DFT (PBE) gives a neutral La vacancy defect (VLa) in a sheet of LaTe3 (32-atom supercell, Te-rich conditions) (remark: doubtful) a defect formation energy of 2.10 eV.